Ta8W (space group #139), neutral O interstitial (O_i), supercell of 27 atoms, under tungsten-rich conditions by PBEsol -> E_form -2.9 eV
ordered PbCdS1.5Te0.5 (space group #8) by r2SCAN -> lattice constant a 13.61 Å, lattice constant b 4.110 Å, lattice constant c 7.433 Å, crystallographic density D_x 6.974 g/cc, mean nearest-neighbour distance 2.773 Å, conventional-cell β 98.69 °
NiAgCu2 (space group #139), (100) surface, film 7.5 angstroms in thickness by HSE06 -> computed band gap 0.0 eV
La5Y3Sb8 (space group #166), neutral La antisite on the Y site (LaY), pure-element reservoirs, 32-atom supercell by r2SCAN -> E_form -0.2 eV
In5GaP4As2 (space group P-4m2), Mg substituting for In (next to 2 As and 2 P), 1 in 10 by LDA -> computed largest gap near E_F 0.226 eV, computed E_gap (HOMO-LUMO) 0.000 eV
Nb2IrPdSi2 (space group #26) by r2SCAN -> mean atomic volume 15 Å^3/atom
CsCNSe (space group #62), (100) surface, film 12.1 angstroms in thickness by HSE06 -> computed band gap 4.7 eV
ordered Sn0.25Ge0.75 (space group #25), (110) surface, 3.5 Å thick hydrogen-passivated film by HSE06 -> ionisation energy 6.2 eV